PET-OMat-S (machine-learned potential) run on Ge2Cd2SeTe3 in Pmmm finished: heat of formation = -0.20 eV/atom
DFT-LDA run on Sn4SSe7 in P3m1 (remark: doubtful: it includes the strain energy of another functional's geometry) finished: heat of formation = -0.17 eV/atom
GGA-PBE run on La2ScGaO6 in P-6m2 finished: heat of formation = -3.01 eV/atom
MACE-MPA-0 (machine-learned potential) run on HoAgS2 in I41/amd finished: heat of formation = -1.31 eV/atom
DFT-LDA run on CuFeSeTe in Pmm2 (remark: doubtful: it includes the strain energy of another functional's geometry) finished: heat of formation = -0.04 eV/atom
SCAN run on TaIrO4 in Pmmm (remark: doubtful: it includes the strain energy of another functional's geometry) finished: heat of formation = -1.93 eV/atom
MACE-MPA-0 (machine-learned potential) run on HfZrGe2O8 in Pm finished: heat of formation = -2.62 eV/atom
WC run on HfSnSe2Te2, 2D slab (remark: doubtful: it includes the strain energy of another functional's geometry) finished: heat of formation = -0.59 eV/atom
GGA-PBE run on LiMg6FeO8 in P4/mmm finished: heat of formation = -2.41 eV/atom
AM05 run on PtAgRhAl in Pmmm finished: heat of formation = -0.40 eV/atom
r2SCAN meta-GGA run on BaSnZrNbO6 in P4mm (remark: doubtful: it includes the strain energy of another functional's geometry) finished: heat of formation = -2.76 eV/atom
rVV10 run on GeSi2C2Sn in P3m1 finished: heat of formation = 0.09 eV/atom
GGA-PBEsol run on Ba3ZrSn2O9 in P4/mmm finished: heat of formation = -2.71 eV/atom
GGA-PBE run on Pb2SbCl in P4/mmm finished: heat of formation = -0.33 eV/atom
GGA-PBE run on NbCoAl in Amm2 finished: heat of formation = -0.38 eV/atom
DFT-LDA run on Cs3Bi in Fm-3m finished: heat of formation = -0.46 eV/atom
TPSS run on ZrReSi in P-62m (remark: doubtful: it includes the strain energy of another functional's geometry) finished: heat of formation = -0.82 eV/atom
PET-OMat-S (machine-learned potential) run on RhNiCu in Fmm2 finished: heat of formation = 0.16 eV/atom
PBE+D3(BJ) run on Ba3PBi in P-6m2 finished: heat of formation = -0.74 eV/atom
MACE-MPA-0 (machine-learned potential) run on Cs4PtNiH4 in P4/mmm finished: heat of formation = -0.17 eV/atom
GGA-PBEsol run on CaSrTi2O6 in P4mm finished: heat of formation = -3.25 eV/atom
MACE-MPA-0 (machine-learned potential) run on LiDyPCl in R3m (remark: doubtful: it includes the strain energy of another functional's geometry) finished: heat of formation = -1.47 eV/atom
DFT-LDA run on BaPbSn2O6 in P4/mmm (remark: doubtful: it includes the strain energy of another functional's geometry) finished: heat of formation = -2.12 eV/atom
PET-OMAD-S (machine-learned potential) run on Ga7AlN2As6 in R3 finished: heat of formation = -0.20 eV/atom
GGA-PBEsol run on RuCoSi4 in R-3m finished: heat of formation = -0.44 eV/atom
DFT-LDA run on HfZrTa2W2 in Pmma finished: heat of formation = -0.07 eV/atom
DFT-LDA run on GeSSe in C2, C2 order (remark: doubtful: it includes the strain energy of another functional's geometry) finished: heat of formation = -0.28 eV/atom
PET-OMat-S (machine-learned potential) run on epsilon-Co3N finished: heat of formation = 0.05 eV/atom
LAK run on BiRuO3 in R3c (remark: doubtful: it relaxed to a cell whose proportions differ from the given one's by over 8%) finished: heat of formation = -1.20 eV/atom
r2SCAN+rVV10 run on In2PAs in Pmn21 finished: heat of formation = -0.35 eV/atom
GGA-PBEsol run on In2CN in R-3m finished: heat of formation = 0.81 eV/atom
GGA-PBE run on InCuAl2O4 in P-6m2 finished: heat of formation = -2.08 eV/atom